Simulation summary

bare Al(111) surface, surface Al atom (bonded to 6 Al, and to F of the adsorbate; 0.3 Å above the adsorbate-free surface's top heavy atom; one of 2 alike) beside the adsorbed product of the step WF6 → WF5* + F*, θ = 0.91 nm⁻² by PBEsol ΔSCF on r2SCAN+rVV10 geometries (remark: its lab check passed, but had no case like this; the product may have lower forms) → core-level Al 2p3/2 binding energy (from the Fermi level, calibrated to one measured line) 73.27 eV, core-level Al 2p3/2 binding-energy shift (relative to the substrate's own line) 0.63 eV
bare α-Al2O3(0001), surface Al atom (bonded to 3 O, and to O of the adsorbate; 0.3 Å above the adsorbate-free surface's top heavy atom) beside intact adsorbed COS, coverage 0.73 per nm² by r2SCAN ΔSCF on r2SCAN+rVV10 geometries (remark: its lab check passed, but had no case like this; its calibration, in a metal, may not carry over) → core-level Al 2p3/2 binding energy (from the vacuum level of the adsorbate-free surface, calibrated to one measured line) 78.91 eV
(NH2 + H)/Si(100)-(2×1) (one pair per dimer, all NH2 on one side of the row), Al atom (bonded to 3 C, and to N of the surface) of intact adsorbed AlEt3, θ = 0.85 nm⁻² by HSE06 ΔSCF on r2SCAN+rVV10 geometries (remark: its lab check passed, but had no case like this; its calibration, in a metal, may not carry over) → core-level Al 2p3/2 binding energy (from the vacuum level of the adsorbate-free surface, calibrated to one measured line) 75.98 eV
OH-terminated α-cristobalite SiO2(101) bearing 4.9 single Si–OH groups per square nanometer, Al atom (bonded to 2 C and Cl, and to O of the surface) of intact adsorbed AlEt2Cl, θ = 0.61 nm⁻² by HSE06 ΔSCF on r2SCAN+rVV10 geometries (remark: its lab check passed, but had no case like this; its calibration, in a metal, may not carry over) → core-level Al 2p3/2 binding energy (from the vacuum level of the adsorbate-free surface, calibrated to one measured line) 78.94 eV
fluorinated monoclinic HfO2(-111), with 18.3 F per nm², Al atom (bonded to 2 C, and to F of the surface) of intact adsorbed AlMe3, coverage 0.76 per nm² by PBEsol ΔSCF on r2SCAN+rVV10 geometries (remark: its lab check passed, but had no case like this; the surface is metastable, as it has a lower form; partly dissociated, with a bond stretched by over 18%; its calibration, in a metal, may not carry over; at best metastable, as a reacted form is lower; a bond of the surface opens) → core-level Al 2p3/2 binding energy (from the vacuum level of the adsorbate-free surface, calibrated to one measured line) 80.24 eV
amorphous Ta2O5 with 4.7 OH per nm², Al atom (in C4H10AlO; bonded to O and C, and to 2 O of the surface) of the adsorbed product of the step O-H* + AlMe2(OiPr) → O-AlMe(OiPr)* + CH4, coverage 0.79 per nm² by HSE06 ΔSCF on r2SCAN+rVV10 geometries (remark: its lab check passed, but had no case like this; one small patch, and a learned potential made the glass; the surface is metastable, as it has a lower form; its calibration, in a metal, may not carry over; the product may have lower forms) → core-level Al 2p3/2 binding energy (from the vacuum level of the adsorbate-free surface, calibrated to one measured line) 78.20 eV
clean (10-10) surface of GaN, Al atom (in CH3AlCl; bonded to C and Cl, and to 2 N and Ga of the surface) of reacted AlMe2Cl (split into CH3AlCl (on Ga and N) and CH3 (on Ga)), θ = 1.01 nm⁻² by HSE06 ΔSCF on r2SCAN+rVV10 geometries (remark: its lab check passed, but had no case like this; its calibration, in a metal, may not carry over; other products may be lower) → core-level Al 2p3/2 binding energy (from the vacuum level of the adsorbate-free surface, calibrated to one measured line) 78.80 eV
F/AlN(0001) at θ = 0.75 F per surface Al, surface Al atom (bonded to 3 N and F; 1.8 Å below the adsorbate-free surface's top heavy atom; one of 2 alike) beside intact adsorbed PH3, θ = 1.00 nm⁻² by r2SCAN ΔSCF on r2SCAN+rVV10 geometries (remark: its lab check passed, but had no case like this; the slab has an unscreened polarization field; the slab's own field lowers the top's lines by roughly 0.55 eV against the substrate's; its calibration, in a metal, may not carry over; a bond of the surface opens) → core-level Al 2p3/2 binding energy (from the vacuum level of the adsorbate-free surface, calibrated to one measured line) 80.96 eV
hydrogen-free diamond(100) (2×1) symmetric-dimer surface, Al atom (in CH2AlCl; bonded to C and Cl, and to C of the surface) of reacted AlMe2Cl (split into CH2AlCl (on C), CH3 (on C) and H (on C)), θ = 0.99 nm⁻² by PBEsol ΔSCF on r2SCAN+rVV10 geometries (remark: its lab check passed, but had no case like this; its calibration, in a metal, may not carry over; other products may be lower) → core-level Al 2p3/2 binding energy (from the vacuum level of the adsorbate-free surface, calibrated to one measured line) 79.65 eV
bare β-Si3N4 (0001) surface, Al atom (bonded to O and 2 C, and to N of the surface) of intact adsorbed AlMe2(OiPr), θ = 0.67 nm⁻² by PBEsol ΔSCF on r2SCAN+rVV10 geometries (remark: its lab check passed, but had no case like this; the surface is metastable, as it has a lower form; its calibration, in a metal, may not carry over; at best metastable, as a reacted form is lower) → core-level Al 2p3/2 binding energy (from the vacuum level of the adsorbate-free surface, calibrated to one measured line) 80.68 eV
bare (100)-oriented germanium surface with asymmetric dimers in a primitive (2×2) pattern, Al atom (in AlCl2; bonded to 2 Cl, and to 2 Ge of the surface) of the adsorbed product of the step AlCl3 → AlCl2* + Cl*, θ = 0.78 nm⁻² by HSE06 ΔSCF on r2SCAN+rVV10 geometries (remark: its lab check passed, but had no case like this; its calibration, in a metal, may not carry over; the product may have lower forms) → core-level Al 2p3/2 binding energy (from the vacuum level of the adsorbate-free surface, calibrated to one measured line) 78.28 eV